Computed values

r2SCAN+rVV10 gives the reaction Hf-O + HF → Hf-F + H-O of one molecule with one Hf-O bond in Hf₂Si₂O₅N₂ in non-crystalline form (for cleavage of one 2.02 Å bond selected for a low transition-state energy, where the attacked Hf has 6 O neighbors and the departing O has 2 Hf neighbors, with an Hf–O–Hf angle of 104°) (remark: this method missed its lab check on reaction energies; a learned potential made the glass; other bonds change too; the search is unsure in glasses with a metal; the molecule falls apart with no barrier; the attacked bond doesn't fully break; includes a lasting rearrangement of the glass) a reaction energy (from the free gas and the empty glass, negative if favourable) of -2.16 eV.
PW6B95-D3(BJ)//ωB97X-D3(BJ) gives an intermediate in the gas-phase exchange of ligands between TaBr₅ and AlH₃ to give TaHBr₄ and AlH₂Br (singlet state, old and new bonds both present) (remark: not checked against measurements) an enthalpy at 298 K relative to the separated reactants of -138.2 kJ/mol.
rev-vdW-DF2 gives the NH₂/NiSi(010) adlayer (Ni/Si-terminated substrate, axes b < a < c) (surface cell area 1.16 nm²) (remark: not checked against measurements; at best metastable in rev-vdW-DF2; lies above a mixture of thinner and denser layers in rev-vdW-DF2) a mean formation energy per adsorbate (8.7 per nm², against NH3(g) and H2(g)) of -0.61 eV.
r2SCAN+rVV10 gives the reaction [C4H10O3P]* + Ru(tmm)(CO)3 → [C4H10O3P]Ru(tmm)(CO)2* + CO (Ru(tmm)(CO)3 = tricarbonyl(trimethylenemethane)ruthenium) at a full inhibitor layer of butylphosphonic acid (bound by BuPO3H2 + OH* → PC4H10O3* + H2O; 3.3 per nm²), less one molecule per cell, on amorphous HfO₂ with 6.7×10¹⁴ OH/cm² (1.19 nm² supercell) (remark: an unconfirmed saddle; one patch of a glass that a learned potential made) a Bader charge of the reacting O atom at the transition state of -1.51 e, a Bader charge of the reacting Ru atom at the transition state of 0.90 e and a Bader charge of the reacting C atom at the transition state of 1.13 e.
r2SCAN predicts that the antipolar Pbca phase of HfO₂ with Lu substituted on 18.8% of the cation sites and 4.69% of the O sites vacant for charge compensation (cell and ions relaxed to zero stress, single Hf₂₆Lu₆O₆₁ SQS cell) (remark: not checked against measurements; the polar phase is strongly distorted; a more distorted form of the stress-free polar phase is lower) has an energy relative to the polar Pca21 phase of -27.1 meV per formula unit.
r2SCAN+rVV10 predicts that one Xe atom in non-crystalline silicon oxycarbide containing 9 atom % C but no H (simulation cell Si₄₂C₁₀O₆₄) (diffusion bottleneck of a single cell, in an Si6C1O5 ring, centered 1.78 Å from the closest atom of the guest-free glass, closest contact d(Xe–O) = 2.57 Å) (remark: the glass is a bond-switching model) has a length of the hop over the barrier of 8.2 Å, a largest net move of an atom of the glass in the hop over the barrier of 0.1 Å, a barrier of that single hop from its shallower side (at coarser settings) of 5.97 eV and a barrier of that single hop from its deeper side (at coarser settings) of 5.97 eV.
transition-state theory on r2SCAN on r2SCAN+rVV10 geometries predicts that one triplet O2 molecule in densified a-SiO₂ (remark: not checked against measurements; the glass is a bond-switching model; the search can miss sites where the gas takes an electron or reacts; uncertain by an order of magnitude or more; a real film may be far more permeable; in some cells a lower path may be missing) has a log10 of the permeability in mol/(m s Pa) (dilute gas, 25 °C, median over 5 cells) of -47.1, a log10 of the permeability in mol/(m s Pa) (dilute gas, 200 °C, median over 5 cells) of -35.5, a log10 of the permeability in mol/(m s Pa) (dilute gas, 400 °C, median over 5 cells) of -29.6 and a log10 of the permeability in mol/(m s Pa) (dilute gas, 900 °C, median over 5 cells) of -23.5.
r2SCAN gives an O atom (bonded to 2 In, 1 Ga and 1 Zn at 1.87 to 2.37 Å) in am-InGaZnO₄ (quenched sample no. 4, free of defects) (remark: such values missed their lab check; a learned potential made the glass) a quadrupole coupling C_Q of ¹⁷O of 2.51 MHz and a field-gradient asymmetry η of 0.74.
RPBE ΔSCF on r2SCAN+rVV10 geometries predicts that a Sn atom (in Cl2Sn; bonded to 2 Cl, and to Ru of the surface) of reacted SnCl4 (split into Cl2Sn (on Ru) and 2 × Cl (on Al and Ru)) on pristine RuAl(110) (adsorption density 1.00 nm⁻²) (remark: not checked against measurements; other products may be lower) has a core-level Sn 3d5/2 binding-energy shift (relative to Sn bonded to 4 Cl in gaseous SnCl4, after adding the adsorbate-free surface's work function) of -4.55 eV.
binary-encounter-Bethe (BEB) theory on Hartree-Fock orbitals with an ωB97M-V threshold gives gaseous TaCl4(OCH2CF3) (name: tetrachloro(2,2,2-trifluoroethoxo)tantalum) (remark: not checked against measurements; Hartree-Fock's electronic state may differ from DFT's) a total electron-impact ionization cross section at 100 eV of 21.8 Å², a total electron-impact ionization cross section at 200 eV of 18.2 Å², a total electron-impact ionization cross section at 500 eV of 11.1 Å² and a total electron-impact ionization cross section at 1000 eV of 6.87 Å².
r2SCAN gives an O atom (bonded to 3 In and 1 Zn; 3.24 Å from the defect) at an O vacancy holding one H (charge -1; as H on metal; the missing O was bonded to 4 In; nearest metals In at 2.2 Å, In at 2.4 Å, In at 2.5 Å, In at 2.6 Å and In at 2.6 Å) in amorphous oxide with a metal composition of In:Ga:Zn = 10:1:1 (remark: such values missed their lab check; a learned potential made the glass; it may ionize in a larger cell; metals trap two of the electrons, and in HSE06 such forms are almost never as stable as charge +1; the sign means little, as η is near 1) a quadrupole coupling C_Q of ¹⁷O of 2.14 MHz and a field-gradient asymmetry η of 0.97.
B3LYP-D4/C-PCM predicts that the second transition state in the aqueous cleavage of the Si-N bond of SiF3-N(SiH3)2 (a cluster model of silicon nitride) by F⁻ with NH4⁺ (3 further explicit waters, etchant at 1 mol/L, its parts already together, associative path; at this point: Si-O forms) has a Si-N distance (bond to the leaving group) of 1.764 Å, a magnitude of the imaginary frequency of 63 cm-1, a Si-O distance (forming bond) of 2.751 Å and an angle between the forming bond and the bond to the leaving group of 80 degrees.
ωB97M-V//ωB97X-D3(BJ) gives gaseous MoFCl (name: chlorofluoromolybdenum) a Mo 4d share of the extra electron's orbital in the relaxed anion of 80 %, a Cl 3p share of the extra electron's orbital in the relaxed anion of 10 %, a F 2p share of the extra electron's orbital in the relaxed anion of 8 % and a root-mean-square radius of the extra electron's orbital in the relaxed anion of 1.4 Å.
scalar-relativistic MP2 predicts that an isolated pair of neutral C and Si atoms (lowest electronic state found, relative to the separate atoms) (remark: not checked against measurements) has an interaction energy (1.5 Å apart) of -3.149 eV.
r2SCAN + Boltzmann transport gives GaAu₂Mg [#194] (remark: this method missed its lab check) a phonon-limited resistivity at 373 K (along a) of 8.47 μΩ cm, a phonon-limited resistivity at 373 K (along c) of 24.6 μΩ cm and a phonon-limited resistivity at 373 K (averaged over directions) of 10.8 μΩ cm.
transition-state theory on rev-vdW-DF2//r2SCAN+rVV10 gives the reaction C4H9* + NH3 → C4H10 + NH2* at a full inhibitor layer of butanethiol (bound by BuSH → C4H9* + S* + ½ H2; 2.7 per nm²) on bare W(110) slab (cell footprint 1.48 nm², gas pressure set to 10 Pa) (remark: r2SCAN+rVV10 missed its lab check on layers' densities and losses) a log10 of the reverse rate constant in s⁻¹ (250 °C) of -4.0, a Arrhenius activation energy of desorption of the gaseous product (250 °C) of 0.35 eV, a log10 of the rate constant of desorption of the gaseous product in s⁻¹ (250 °C) of 12.2 and a log10 of the reaction probability per collision (250 °C) of -9.2.
transition-state theory on rev-vdW-DF2//r2SCAN+rVV10 gives HfCl4 adsorbed on pristine TiN(100) (cell footprint 1.16 nm², gas pressure set to 10 Pa) (remark: not checked against measurements) a log10 of the equilibrium fractional coverage by the intact molecule, ignoring reactions (250 °C) of 0.0.
optB88-vdW//rev-vdW-DF2 predicts that CHC* → CH* + C* on Co/Si-terminated CoSi₂(110) (remark: not checked against measurements) has a reaction energy (each species adsorbed separately) of 0.16 eV.
RPBE//r2SCAN+rVV10 predicts that the reaction Bi (second layer) + Si (top layer) → Bi (top layer) + Si (second layer) (direct exchange between the top two layers; the two bonded atoms swap places directly, with no adatom or vacancy to help) on adsorbate-free Si(001)-(2×1) strained biaxially by −3.0% in the surface plane (2.22 nm² surface cell) (remark: not checked against measurements) has an activation barrier (from an intermediate) of 0.49 eV and a reverse barrier of 1.72 eV.
DD-PBE0 gives oxygen vacancy (V_O) in amorphous indium zinc oxide with In:Zn = 5:1 (remark: a learned potential made the glass; may be too deep; leaves out levels buried in the valence band; some of its traps are shallow in r2SCAN, and may ionise in a larger cell) a standard deviation over sites of the filled Kohn-Sham defect level (charge 0) of 0.38 eV.
PBE0-D3(BJ)/SMD//B3LYP-D4 gives Si-Br acid hydrolysis of SiH₂(SiH₃)-Br with H₃O⁺ (halogen-etched Si cluster model, aqueous) (plus 3 explicit H2O, etchant conc. 1 M, proceeding associatively) (remark: this method missed its lab check; probably too high, as the hydronium must stay beside the bond) a Gibbs energy of the reactant complex relative to the separated reactants (25 °C) of 35.3 kJ/mol, a Gibbs energy of the intermediate relative to the separated reactants (adduct, 25 °C) of 46.1 kJ/mol, a Gibbs energy of the second transition state relative to the separated reactants (Si-Br breaks and H transfer, 25 °C) of 52.8 kJ/mol and a Gibbs energy of the product complex relative to the separated reactants (25 °C) of 44.8 kJ/mol.
transition-state theory on ωB97M(2)//PBE0-D3(BJ) gives the gas-phase reaction La(iPr-fmd)3 + NH3 → La(NH2)(iPr-fmd)2 + HiPr-fmd (iPr-fmd: N,N'-diisopropylformamidinato) (remark: not checked against measurements; the saddle lies below the separated products; the barrier from the reactants' complex may be much higher) a log10 of the rate per molecule in s⁻¹ under 100 Pa of the co-reactant (200 °C) of -2.3, a log10 of the rate per molecule in s⁻¹ under 100 Pa of the co-reactant (300 °C) of 0.1 and a log10 of the rate per molecule in s⁻¹ under 100 Pa of the co-reactant (400 °C) of 1.6.
ωB97M-V/SMD//B3LYP-D4 with no outer waters gives the aqueous species Cu(C₅H₇O₂)(OH)⁻ (T-shaped, singlet, ligand bound by 2 carbonyl O; ligand, in any protonation state: acetylacetonate) a HOMO energy of -7.701 eV, a LUMO energy (may be a diffuse state) of 0.901 eV, a continuum solvation energy of -272.5 kJ/mol and a dipole moment (about the center of mass) of 10.51 D.
transition-state theory on RPBE predicts that a single N adatom on Co(0001) (remark: the same calculation in r2SCAN+rVV10 missed its lab check on barriers) has a rate per path of hopping in the easiest direction (25 °C) of 380000 s⁻¹, a rate per path of hopping in the easiest direction (100 °C) of 1.2e+07 s⁻¹, a rate per path of hopping in the easiest direction (250 °C) of 5.9e+08 s⁻¹ and a rate per path of hopping in the easiest direction (400 °C) of 5.2e+09 s⁻¹.